We ran r²SCAN+rVV10 on Pnma PtSi(011) on I41/amd TiO2(101) and found that its shortest distance across is 1.65 Å and its interface dipole is 0.01 eV.
We ran r²SCAN with HSE06 band edges on TiCu2Al deposited on Ge(110) (remark: this method failed its lab check) and found that its electron barrier is 0.14 eV and its hole barrier is 0.51 eV.
When the AlAs(110)/hexagonal GaN(11-20) interface is calculated with r²SCAN+rVV10, the work of separation is 1.43 J/m², the shortest distance across is 1.84 Å and the interface dipole is 0.11 eV.
When ZrPt3 on AlSb(110) is calculated with r²SCAN, the interface energy is 0.49 J/m².